Simulation summary

Calculations on Co$_{2}$Ni$_{6}$Si$_{3}$Ge (P3m1, #156) with PBEsol yield a DOS within ~0.4 eV of E$_{F}$ of 0.631 states/eV per atom.
Calculations on Ca3LaTaAl3O12 (Amm2) (on the lattice of Sr3LaTaAl3O12) with PW91 yield a DOS within ~0.4 eV of E$_{F}$ of 0.247 states/eV per atom.
Calculations on ZrTiGe$_{2}$ (Pmma, #51) (-1% biaxial strain in the (001) plane) with PBE yield a DOS within ~0.4 eV of E$_{F}$ of 0.541 states/eV per atom, a ΔE vs. the undeformed cell of 2.948 meV/atom and a mean in-plane stress σ$_{∥}$ (positive = tensile) of -2.548 GPa.
Calculations on WS2 (Pa-3) (at 1 GPa) with rev-vdW-DF2 yield a DOS within ~0.4 eV of E$_{F}$ of 1.028 states/eV per atom and an enthalpy difference with respect to the 2H (trigonal prismatic) structure of 650.0 meV/atom.
With PBE+D3(BJ), we obtain for NbW3S7Se (Pm) (-2% biaxial strain in the (001) plane) (remark: doubtful: the average over energy may be far from the value at the Fermi level itself, and can even change the other way) a DOS within ~0.4 eV of E$_{F}$ of 0.244 states/eV per atom.
With r2SCAN, we obtain for Ta6AlSiC4 (P-6m2) a DOS within ~0.4 eV of E$_{F}$ of 0.319 states/eV per atom.
Calculations on Zr2SSe2Te (P3m1) (-2% uniaxial strain along [1-100]) with r2SCAN+rVV10 yield a DOS within ~0.4 eV of E$_{F}$ of 0.358 states/eV per atom.
With PBE, we obtain for Ti$_{3}$Ta$_{5}$C$_{4}$ (P3m1, #156) (-1% biaxial strain in the (0001) plane) a DOS within ~0.4 eV of E$_{F}$ of 0.632 states/eV per atom, a ΔE vs. the undeformed cell of 4.276 meV/atom and a mean in-plane stress σ$_{∥}$ (positive = tensile) of -4.831 GPa.
Calculations on MoP (P63/mmc) (at 10 GPa) with r2SCAN yield a DOS within ~0.4 eV of E$_{F}$ of 0.386 states/eV per atom.
With PBEsol, we obtain for NiRh2O4 (Fd-3m) (remark: not the ground state) a DOS within ~0.4 eV of E$_{F}$ of 0.706 states/eV per atom and a largest single-site spin moment (m$_{max}$) of 1.173 Bohr magnetons.
Calculations on Sn$_{2}$Re$_{2}$S$_{7}$Se (Pm, #6) with r2SCAN+rVV10 yield a DOS within ~0.4 eV of E$_{F}$ of 0.333 states/eV per atom.
Calculations on HfCoNiSi2 (I-4m2) with r2SCAN yield a DOS within ~0.4 eV of E$_{F}$ of 0.640 states/eV per atom.
Calculations on W3ReSe8 (P-6m2) (at 1.5 GPa) with r2SCAN (remark: doubtful: the average over energy may be far from the value at the Fermi level itself, and can even change the other way) yield a DOS within ~0.4 eV of E$_{F}$ of 0.237 states/eV per atom.
Calculations on pentlandite nonacobalt octasulfide (-3% uniaxial strain along [001]) with r2SCAN yield a DOS within ~0.4 eV of E$_{F}$ of 0.408 states/eV per atom, a ΔE vs. the undeformed cell of 8.735 meV/atom and a stress along the uniaxial loading direction (positive for tension) of -6.965 GPa.
With r2SCAN, we obtain for In$_{3}$Cu$_{5}$O$_{4}$ (P2, #3) (remark: doubtful) a DOS within ~0.4 eV of E$_{F}$ of 0.166 states/eV per atom.
Calculations on CuIn$_{2}$Al$_{3}$O$_{8}$ (Cm, #8) (-0.5% biaxial strain in the (001) plane) with LDA yield a DOS within ~0.4 eV of E$_{F}$ of 0.101 states/eV per atom, a ΔE vs. the undeformed cell of 0.518 meV/atom and a mean in-plane stress σ$_{∥}$ (positive = tensile) of -1.344 GPa.
Calculations on Nb$_{2}$TiTaO$_{8}$ (Pmmm, #47) (on the lattice of Nb2TiVO8) with PBE yield a DOS within ~0.4 eV of E$_{F}$ of 0.512 states/eV per atom.
Calculations on InB$_{5}$N$_{4}$As$_{2}$ (Cm, #8) (on the lattice of InB5N4P2) with PBE yield a DOS within ~0.4 eV of E$_{F}$ of 0.244 states/eV per atom.
With PBE+D3(BJ), we obtain for NbW$_{2}$MoSe$_{8}$ (P$\bar{6}$m2, #187) a DOS within ~0.4 eV of E$_{F}$ of 0.217 states/eV per atom.
With PBE, we obtain for Ti$_{4}$Nb$_{2}$C$_{3}$N$_{3}$ (Pm, #6) (-0.8% biaxial strain in the (001) plane) a DOS within ~0.4 eV of E$_{F}$ of 0.332 states/eV per atom.
Calculations on TaSiC$_{2}$ (P3m1, #156) with r2SCAN yield a DOS within ~0.4 eV of E$_{F}$ of 0.341 states/eV per atom.
With PBE, we obtain for WHf$_{2}$SnS$_{8}$ (C2/m, #12) a DOS within ~0.4 eV of E$_{F}$ of 0.323 states/eV per atom.
With PBEsol, we obtain for NiVTe$_{4}$ (P2$_{1}$/m, #11) (-1.2% uniaxial strain along [010]) a DOS within ~0.4 eV of E$_{F}$ of 0.598 states/eV per atom, a ΔE vs. the undeformed cell of 0.416 meV/atom and a stress along the uniaxial loading direction (positive for tension) of -0.559 GPa.
With PBE, we obtain for TaNbP$_{2}$ (P$\bar{6}$, #174) a DOS within ~0.4 eV of E$_{F}$ of 0.389 states/eV per atom.
Calculations on GeSe (germanium monoselenide) (Ibam, #72) (at 2 GPa) with revTPSS yield a DOS within ~0.4 eV of E$_{F}$ of 0.228 states/eV per atom.
With PW91, we obtain for Zr2NbN3 (C2/c) a DOS within ~0.4 eV of E$_{F}$ of 0.361 states/eV per atom.
With r2SCAN, we obtain for CoNi2B3 (Amm2) (+3% biaxial strain in the (001) plane, other dimensions held) a DOS within ~0.4 eV of E$_{F}$ of 0.403 states/eV per atom.
With TPSS, we obtain for Hf2WMo3N6 (P3m1) (at 4 GPa) a DOS within ~0.4 eV of E$_{F}$ of 0.351 states/eV per atom.
With r2SCAN, we obtain for MoWN2 (P-6m2) (P-6m2 order with 8% unlike pairs) a DOS within ~0.4 eV of E$_{F}$ of 0.547 states/eV per atom.
Calculations on CuZnO$_{2}$ (F$\bar{4}$3m, #216) with PBE yield a DOS within ~0.4 eV of E$_{F}$ of 0.692 states/eV per atom and a ΔE relative to the P$\bar{4}$m2 configuration of -17.12 meV/atom.
Calculations on VO (vanadium monoxide) (I4/mmm, #139) (+1.8% shear strain between [110] and [001]) with PBE yield a DOS within ~0.4 eV of E$_{F}$ of 0.537 states/eV per atom, a largest single-site spin moment (m$_{max}$) of 2.010 Bohr magnetons, a ΔE vs. the undeformed cell of -0.135 meV/atom and a shear stress component of -0.185 GPa.
Calculations on W3Mo5N8 (P3m1) (+2% biaxial strain in the (0001) plane) with optB88-vdW (remark: doubtful: the average over energy may be far from the value at the Fermi level itself, and can even change the other way) yield a DOS within ~0.4 eV of E$_{F}$ of 0.388 states/eV per atom.